When monoclinic Hf₂Sn₂S₅O₃ (space group Cm, no. 8) is calculated with DFT (r2SCAN), the electron effective mass is 0.34 electron masses.
When monoclinic Cs₉K₃In₂As₆ (space group Pm, no. 6) is calculated with r2SCAN+D3(BJ)-ATM, the electron effective mass is 0.23 electron masses.
We ran DFT (PBEsol) on orthorhombic SrPbHfTiO₆ (space group Pmmm, no. 47) and found that its electron effective mass is 0.71 electron masses.
When rhombohedral NaBiTiSnO₆ (space group R3, no. 146) is calculated with mBJ, the electron effective mass is 0.64 electron masses.
When rhombohedral Ga₂Al₃P₄As (space group R3m, no. 160) is calculated with DFT (PBE), the electron effective mass is 0.37 electron masses.
When orthorhombic ZrSnSiGeO₈ (space group Pmmm, no. 47) is calculated with DFT (PBE), the electron effective mass is 0.33 electron masses.
We ran DFT (PBE) on tetragonal Pb₄HfZr₃O₁₂ (space group I4mm, no. 107) and found that its electron effective mass is 0.31 electron masses.
When rhombohedral Si₃Ge₃N₈ (space group R3̄m, no. 166) is calculated with DFT (LDA), the electron effective mass is 0.32 electron masses.
We ran DFT (PBE) on monoclinic Sc₂B₂S₅O (space group C2, no. 5) (remark: doubtful) and found that its electron effective mass is 1.13 electron masses.
We ran DFT (PBE) on monoclinic W₃MoS₅TeSe₂ (space group Pm, no. 6) (remark: doubtful) and found that its electron effective mass is 0.71 electron masses.
We ran DFT (LDA) on monoclinic CsKPbO₃ (space group P2₁/m, no. 11) and found that its electron effective mass is 0.43 electron masses.
When hexagonal Cs₃CuO (space group P6₃/mmc, no. 194) is calculated with DFT (r2SCAN), the electron effective mass is 0.56 electron masses.
We ran non-SCC DFTB+LJ (tight binding) on an isolated sheet of hexagonal BN (space group P6̄m2, no. 187) (2L) and found that its electron effective mass is 0.54 electron masses.
We ran DFT (PBEsol) on Na3MnCAsO7 (space group P21/m) and found that its electron effective mass is 0.52 electron masses.
When an isolated sheet of 2H-WSSe (2L) is calculated with DFT (r2SCAN), the electron effective mass is 0.33 electron masses.
When 3R-MoS₂ is calculated with PBE+D3(BJ), the electron effective mass is 0.61 electron masses. When MoS2 (P63/mmc) is measured, the electron mass is 0.85 m_e (approximate, electron-doped surface layer, density of order 1e13 cm-2, ARPES).
When Al6As2PSb3 (space group P31m) is calculated with DFT (r2SCAN), the electron effective mass is 0.15 electron masses.
We ran DFT (r2SCAN) on Si2SnC (space group P31m) and found that its electron effective mass is 0.36 electron masses.
When orthorhombic Ge₂NBr (space group Pmn2₁, no. 31) is calculated with DFT (r2SCAN), the electron effective mass is 0.47 electron masses.
When SnSi2GeO8 (space group P1) is calculated with DFT (PBEsol), the electron effective mass is 0.62 electron masses.
We ran AM05 on Sn3S2Se4 (space group Cm) and found that its electron effective mass is 0.37 electron masses.
When rhombohedral ScInN₂ (space group R3̄m, no. 166) is calculated with r2SCAN+D3(BJ), the electron effective mass is 0.73 electron masses.
When monoclinic Cs₄Sb₃P₃ (space group Cm, no. 8) is calculated with DFT (LDA), the electron effective mass is 0.65 electron masses.
We ran r2SCAN+rVV10 on an isolated sheet of monoclinic HfZrSe₄ (space group C2/m, no. 12) (2L) (remark: doubtful) and found that its electron effective mass is 0.39 electron masses.
When NaTlGa2Te4 (space group I422) is calculated with WC, the electron effective mass is 0.17 electron masses.
When cubic SnCa₃Hf₄O₁₂ (space group Im3̄, no. 204) is calculated with DFT (PBE), the electron effective mass is 0.64 electron masses.
We ran DFT (LDA) on rhombohedral Sc₂InGaO₆ (space group R3, no. 146) and found that its electron effective mass is 0.43 electron masses.
When monoclinic LaScBr₄Cl₂ (space group Pm, no. 6) is calculated with DFT (PBEsol) (remark: doubtful), the electron effective mass is 1.94 electron masses.
We ran DFT (PBEsol) on rhombohedral GaScIn₂O₆ (space group R3, no. 146) and found that its electron effective mass is 0.28 electron masses.
We ran optB88-vdW on an isolated sheet of 2H-WTe₂ (space group P6₃/mmc, no. 194) (1 layer thick) and found that its electron effective mass is 0.33 electron masses.
When orthorhombic La₄S₃OTe₂ (space group C222, no. 21) is calculated with DFT (PBEsol) (remark: doubtful), the electron effective mass is 0.47 electron masses.
When tetragonal Sc₂AsPO₈ (space group I4̄m2, no. 119) is calculated with DFT (r2SCAN), the electron effective mass is 0.89 electron masses.